DFT results

With HSE, we obtain for Mo2O5Cl2 (space group C2/m) a calculated least direct gap of 3.20 eV. Calculations on GaSb (ε = +1.6%) with VASP (HSE06, coarse mesh) yield a radiative coefficient B of 2.03 10⁻¹⁰ cm³/s, a log10 of the direct hole Auger coefficient Cp of -28.08 cm⁶/s and a height of the lowest X or L valley of 0.274 eV. Calculations on orthorhombic Al5Ru3La4 (space group Amm2) with r²SCAN yield an energy of formation of -0.52 eV per atom. Calculations on ScNi2Si2 (space group I4/mmm) with r²SCAN yield a density of 5.29 g/cm³, an energy above competing phases of -36 meV/atom, a cohesive energy of 5.34 eV/atom and a states at Fermi level of 0.68 per eV per atom. With GGA-PBE, we obtain for orthorhombic IrLiB (space group Fddd) a net moment of 0.00 μB per atom. Calculations on matlockite-type BaHBr with r²SCAN+U ΔSCF, scaled to measurement yield an estimated energy of Eu²⁺'s lowest 4f-5d absorption of 3.02 eV. Calculations on ScMo3 (space group Pm-3n) with r²SCAN yield a calculated band gap of 0.00 eV. With LDA, we obtain for cubic SnPdMg (space group F-43m) a net moment of 0.00 μB per atom. Calculations on Cs3KH4 (space group I-43m) with r²SCAN+rVV10 yield an energy of formation of -0.27 eV per atom. Calculations on orthorhombic AlLi3P2 (space group Cmce) with r²SCAN yield a volume of 16.3 Å³ per atom. With GGA-PBEsol, we obtain for tetragonal TaO5P (space group P4/nmm) an energy of formation of -2.63 eV per atom. Calculations on Ti3AlC2 (space group P63/mmc) with GGA-PBEsol yield an energy of formation of -0.83 eV per atom. With r²SCAN, we obtain for tetragonal Ni2EuSi2 (space group I4/mmm) a volume of 15.6 Å³ per atom. Calculations on CuGaSe2:Be ([Be] = 10^19.6 cm⁻³, growth temperature 950 °C, anion share 1, Cu share 1) with HSE (33% exact exchange) defect energies with mass action (remark: in holes, at the solubility limit) yield a log10 of the doping limit per cm³ of 20.20. With r²SCAN, we obtain for tetragonal Ir2SrGe2(001) (space group I4/mmm) a surface energy of 0.95 J/m². Calculations on a 1.4 µm AlSb region doped to a level of 3 × 10¹⁶ per cm³ with VASP (mBJ) yield a breakdown voltage of 27.8 V, an electrons' ionisation threshold of 2.58 eV and an electrons' drift velocity at breakdown of 0.597 10⁷ cm/s. With r²SCAN, we obtain for half-Heusler MgCuSb (space group F-43m) a calculated band gap of 0.00 eV. Calculations on tetragonal BeCu2 (space group I4/mmm) with GGA-PBEsol yield a net moment of 0.00 μB per atom. With r²SCAN, we obtain for monoclinic MgI2O6 (space group P21) an energy of formation of -0.98 eV per atom. With r²SCAN+rVV10, we obtain for triclinic AgPt4Ge (space group P-1) a calculated band gap of 0.00 eV. With r²SCAN+rVV10, we obtain for rhombohedral Ca3O4H2(0001) (space group R-3m) an ionisation energy by the slab's functional of 4.38 eV and an electron affinity by the slab's functional of -0.45 eV. Calculations on SnS with 50% SnSe, doped with 10^19.6 cm⁻³ Na, grown at 650 °C with anion share 1 with HSE (33% exact exchange) defect energies in mass action yield a log10 of the holes per cm³ of 19.76, a log10 of the solubility per cm³ of 20.07 and a supersaturation of -0.159 eV. With r²SCAN, we obtain for monoclinic Ca3H2CO4 (space group C2) an electronic permittivity by r2SCAN of 3.33. Calculations on AgCuZnCl4 (space group Pc) with GGA-PBEsol yield a net moment of 0.00 μB per atom.